First-principles data

According to r2SCAN0, BaY2S2Se2 (space group Cccm) (on the lattice of BaIn2S2Se2) has a calculated smallest direct gap of 3.767 eV.
According to HSE06, CdHg₂Zn₂O₅ (space group R3m) has a calculated smallest direct gap of 0.455 eV and a hole mass (harmonic mean over directions) of 0.340 m_e.
According to LDA, GaAlPAs (space group R3m) has a volume of 21 Å³ per atom.
At the r2SCAN level, ScBiS3 (space group R3c) (-0.8% uniaxial strain along [1-100]) (remark: without LO-TO splitting) shows a top optical phonon of 342 cm⁻¹.
According to GAM, BaCaNi (space group P2₁/m) (remark: without LO-TO splitting) has a top optical phonon of 176 cm⁻¹.
According to r2SCAN, Mg₂AlIn₃Se₈ (space group R3̄m) has a static permittivity of 13.
At the r2SCAN level, MgCaSe₂ (space group R3m) shows a volume of 31 Å³ per atom.
At the HISS+SOC level, Cs₂SiH₆ (space group Fm3̄m) shows a calculated band gap of 3.9 eV.
At the r2SCAN level, Cd3Hg2Te5 (space group I-4m2) shows a lowest optical phonon at the zone centre (negative if imaginary) of 17.99 cm⁻¹.
At the PBEsol level, Mg2Cd3ZnSe6 (space group P-4m2) (remark: doubtful) shows a mean electronic relative permittivity of 6.502, a mean lattice thermal conductivity at 300 K of 5.329 W/(m K), a lattice thermal conductivity across the c axis at 300 K of 5.908 W/(m K), a lattice thermal conductivity along the c axis at 300 K of 4.169 W/(m K), a mean lattice thermal conductivity at 300 K with a single isotope of each element of 5.451 W/(m K) and a long-wavelength refractive index (mean over directions) of 2.550.
At the r2SCAN level, V₂Os (space group P3̄m1) shows an energy of formation of -0.4 eV per atom.
At the HSE06 level, zircon-type gadolinium arsenate (+1.12% shear strain between [110] and [001]) shows a largest spin moment on one atom of 6.948 μB, an energy relative to the unstrained cell of 0.311 meV/atom and a shear stress of 0.650 GPa.